Simulation summary

We ran DFT (r2SCAN) on an O atom (bonded to 3 In; 3.13 Å from the defect) at an O vacancy (charge +2; the missing O was bonded to 3 In and 1 Zn; nearest metals Zn at 2.1 Å, In at 2.2 Å, In at 2.8 Å, In at 2.9 Å and Ga at 3.1 Å) in amorphous oxide with a metal composition of In:Ga:Zn = 2:1:1 (remark: not checked against measurements; a learned potential made the glass; includes a lasting rearrangement of the glass; without the cell's charged background, about 0.2 eV higher per unit of positive charge; with the core hole its sign may differ) and found that its O 1s XPS binding energy shift (initial-state approximation) referenced to the mean of all O sites in the defect-free film is -0.19 eV and its initial-state contribution to the O 1s binding energy shift, referenced to the same atom with no defect present is 0.07 eV. We ran DFT (PBEsol) on the Pd vacancy on Pd/Si-terminated Fe2P-type Pd2Si(10-10) (ideal cut, lowest-energy termination) (remark: the same calculation in r2SCAN missed its lab check on pure metals' adatoms; a lower path may exist; the crystal distorts easily, so it may depend on the cell) and found that its migration barrier across [001] is 1.56 eV and its diffusion activation energy normal to [001], including the defect formation energy, for the stoichiometric crystal at 300 °C is 1.94 eV. We ran rev-vdW-DF2//r²SCAN+rVV10 on the reaction AsH2C(CH3)3(g) → AsHC(CH3)3* + H* (dissociative adsorption; AsHC(CH3)3 goes to the Si atom and H to the Ge atom) at neighbouring atoms of two dimers in one row (bare Si and bare Ge) on clean Si(001)-2×1 (2.36 nm² cell) (remark: not checked against measurements) and found that its binding energy before reaction (negative if bound) is -1.27 eV. When gaseous Ta(NH2)2⁺ (cation of: diamidotantalum) is calculated with ωB97M-V//ωB97X-D3(BJ) (remark: a ground state's spin is unsure), the 2S+1 (ground state) is 3. When an In atom (bonded to 6 O; 3.48 Å from the defect) at an O vacancy (charge 0; the missing O was bonded to 1 Ga and 2 Zn; nearest metals Zn at 1.5 Å, Ga at 1.7 Å, Zn at 1.9 Å, Zn at 3.2 Å and Zn at 3.5 Å) in a-InGaZnO4 obtained at a quenching rate of 3 K ps⁻¹ is calculated with HSE06 on r²SCAN geometries (remark: such values missed their lab check, which had only other elements; a learned potential made the glass), the ¹¹⁵In C_Q is -379 MHz. When wurtzite GaN with In on 8.33% of the cation sites ((0001) film at 0% biaxial strain, one quasi-random Ga44In4N48 cell) is calculated with DFT (PBEsol) (remark: not checked against measurements), the thickness-extensional coupling factor squared, k_t² is 1.7 %. We ran r²SCAN with spin–orbit coupling on Ru2P [#62] (crystal structure from r2SCAN, cell edges b, a, c in order of increasing length) and found that its areal ballistic conductance for transport normal to the (111) plane is 0.327 ×10¹⁵ S/m². When the reaction cyclo[CH2CH2CHCHCH]* → CpH* + H* on Mo(110) is calculated with harmonic transition-state theory on RPBE//rev-vdW-DF2, the lg(k_fwd/s⁻¹) at 200 °C is 10.8, the lg(k_fwd/s⁻¹) at 300 °C is 11.1, the lg(k_fwd/s⁻¹) at 400 °C is 11.4 and the log₁₀(k_−1/s⁻¹), reverse step, per site with θ = 1 for each reacting adsorbate, T = 300 °C is 6.6. When the aqueous species In(C2HO4)(H2O)6²⁺ (pentagonal bipyramidal, singlet, ligand bound by 1 carboxyl O, protonated at carboxyl O; ligand, in any protonation state: oxalate) is calculated with B3LYP-D4/C-PCM with no outer waters, the highest harmonic vibrational frequency is 3819 1/cm. When interstitial O near the interface of orthorhombic HfO2(100) on amorphous SiO2 (6.2 Å into the amorphous SiO2 from interface 2, bonded to 2 Si at charge 0, bonded to 2 Si at charge -2) is calculated with hybrid DFT (HSE06) (remark: one site in one model), the net spin moment, q = 0 is 0.00 μ_B, the shortest bond distance from the O atom, to a neighbouring Si, charge state 0 is 1.596 Å and the atomic charge of O in the intrinsic atomic orbital basis, charge state 0 is -0.90 e. When GaMe3-adsorbed clean Ti(0001) slab (intact molecule, surface coverage 0.84 nm^-2) is calculated with r²SCAN+rVV10 (remark: the slab's magnetism is unchecked; the slab's magnetism is probably much exaggerated; at best metastable, as a reacted form is lower in r2SCAN+rVV10; some Bader basins are ill defined), the total Bader charge summed over the adsorbate atoms, net of nuclear charge is -1.13 e. When a C atom (bonded to H, 2 C and Mg; one of 4 alike) of intact adsorbed MgCp2 on bare RuAl(110) (coverage 1.00 per nm²) is calculated with PBEsol ΔSCF on r²SCAN+rVV10 geometries (remark: not checked against measurements; partly dissociated, with a bond stretched by over 18%; at best metastable, as a reacted form is lower), the core-level C 1s binding-energy shift (relative to C bonded to H, 2 C and Mg in gaseous MgCp2, after adding the adsorbate-free surface's work function) is -1.12 eV. When the gas-phase reaction e + GeF2(OH) → GeF(OH) + F⁺ + 2e is calculated with r²SCAN-D4//ωB97X-D3(BJ) (remark: not checked against measurements), the 0 K thermochemical threshold energy is 20.67 eV. We ran scalar-relativistic r²SCAN on a pair of neutral Al and Fe atoms in vacuum (state: lowest found, ratio: interaction energy / unscreened nuclear repulsion energy) (remark: not checked against measurements) and found that its φ(r = 1 Å) is 0.0114, its φ(r = 1.1 Å) is 0.00787, its φ(r = 1.2 Å) is 0.00538, its φ(r = 1.3 Å) is 0.00367, its φ(r = 1.4 Å) is 0.00248 and its φ(r = 1.5 Å) is 0.00160. When Si–Sn bond cleavage in SiH2(OH)-SnH3 (a cluster model of SiGeSn) by HF in aqueous solution (associative pathway, 3 additional explicit waters, etchant concentration 1 mol/L) is calculated with B3LYP-D4/C-PCM (remark: this method missed its lab check), the Gibbs free energy increase at 25 °C between the two points that define the ωB97M-V barrier is 64.8 kJ mol⁻¹. We ran RPBE//r²SCAN+rVV10 on the reaction SiH2Cl* → SiH2* + Cl* (decomposition of an adsorbed fragment; the group's Cl moves to a surface Ge atom that is bonded to its site, and its Si atom bonds to a surface Ge atom that is bonded to its site) at neighbouring atoms of two dimers in one row (Ge-SiH2Cl and Ge-Cl) on otherwise clean germanium (001)-(2×1) surface (2.56 nm² simulation cell) (remark: r2SCAN+rVV10 missed its lab check on barriers) and found that its forward activation energy is 0.71 eV and its reverse barrier is 0.28 eV. We ran r²SCAN+rVV10//rev-vdW-DF2 on HCN* → CH* + N* on Si-terminated tetragonal MoSi2(112) with 16.9 preadsorbed Si atoms/nm² (periodic surface cell of 1.24 square nanometres) (remark: not checked against measurements; the surface itself rearranges; the layer rearranges into a lower form than its reference; the layer has a lower arrangement that the search missed) and found that its surface reaction energy ΔE, each adsorbate in its own cell is -0.45 eV. We ran B3LYP-D4/C-PCM on the third intermediate in the aqueous cleavage of the Si-N bond of Si(OH)2F-NHSiH3 (a cluster model of silicon nitride) by F⁻ (3 further explicit waters, etchant at 1 mol/L, associative path; at this point: adduct) and found that its Si–N_LG distance (LG: leaving group) is 2.090 Å. When the Sn-vacancy pair (Sn_Hf–V_O) in monoclinic HfO2 [#14] (charge -1, spin 1/2, on the O site with 3 Hf at a mean 2.08 Å, about C1 symmetry, nucleus: O with 3 Hf at 2.07 to 2.18 Å, 2.53 Å from the atom with the most spin) is calculated with PBEsol on HSE06 geometries, the a_iso(¹⁷O) is -25.7 MHz, the anisotropic part b of the ¹⁷O hyperfine interaction (A∥ = a_iso + 2b) is -2.30 MHz, the e²qQ/h for ¹⁷O is -1.29 MHz and the ∫(ρ↑ − ρ↓) dV over the atom's Voronoi cell is 0.030 electrons. When an ordered monolayer of the phosphonic acid C11H25O3P (R-PO(OH)2 → RPO3H* + ½ H2, R = undecyl) on clean ruthenium (0001) surface (1-molecule cell, 3.97 molecules/nm²) is calculated with r²SCAN+rVV10 on rev-vdW-DF2 geometries (remark: not checked against measurements), the SAM formation energy per molecule vs the unfunctionalized surface and gas-phase precursor (negative if exothermic) is -3.18 eV and the work function of the bare surface is 5.17 eV. When the reaction [C6H6N]* + WF6 → F* + [C6H6N]WF5 at a full inhibitor layer of aniline (bound by aniline + OH* → C6H6N* + H2O; 4.5 per nm²) on amorphous Al2O3 with 7.2 OH per nm² (1.11 nm² cell) is calculated with optB88-vdW//r²SCAN+rVV10 (remark: not checked against measurements; one patch of a glass that a learned potential made; the slab has a lower form), the overall energy change of reaction from isolated reactants to isolated products is 0.86 eV. We ran r²SCAN+rVV10 on the 180° domain wall on (31-40) in wurtzite BN (an IDB* with a kink every 3½ cells, whose step moves those kinks) (remark: not checked against measurements; small changes of the gap are unreliable) and found that its theoretical band gap (of a single domain, on the supercell's k-mesh) is 5.78 eV, its theoretical band gap (with the walls, on the supercell's k-mesh) is 5.73 eV, its VBM energy measured from the VBM of a single domain is -0.01 eV and its conduction band edge relative to a single domain's is -0.06 eV. We ran PBE0-D3(BJ)/SMD//B3LYP-D4 with no outer waters on the aqueous conversion of [Ni(C3H2O4)(H2O)4] (octahedral, triplet, ligand bound by 2 carboxyl O) to [Ni(C3H2O4)(H2O)5] (octahedral, triplet, ligand bound by 1 carboxyl O) (balanced by liquid water; ligand, in any protonation state: malonate) (remark: not checked against measurements) and found that its change in standard Gibbs free energy at 25 °C is 22.7 kJ mol⁻¹. We ran LAK on r²SCAN geometries on an In atom (neighbours O at 2.11, 2.13, 2.14, 2.14 and 2.25 Å; nearest metal In at 3.18 Å; 2.17 Å from the defect) at an O vacancy (charge +1; the missing O was bonded to 4 In; nearest metals In at 1.9 Å, In at 2.2 Å, In at 2.2 Å, In at 2.7 Å and In at 4.0 Å) in In2O3 (amorphous) (remark: a learned potential made the glass; it may ionize in a larger cell; this form is never the stable one in HSE06) and found that its s-orbital spin population in the atom's PAW sphere is 0.004 electrons, its np↑ − np↓ within the atomic PAW sphere is 0.003 electrons and its d-projected spin population within the atomic PAW sphere is 0.004 electrons.